Simulation summary

crystal	system	theory	result	measured
zincblende aluminium arsenide	-3.6% uniaxial strain along [110]	LDA	calculated smallest valence-to-conduction band gap at the same k-point 1.590 eV	unstrained AlAs (F-43m): smallest direct gap = 3.0 eV (298 K)
niobium iron antimonide half-Heusler	at 6 GPa	PBEsol	isotropic shear modulus μ (Hill approximation) 95.02 GPa; modulus of elasticity (Hill average) 247.8 GPa; elastic modulus C11 382.2 GPa; elastic modulus C12 125.0 GPa; elastic modulus C44 77.46 GPa	-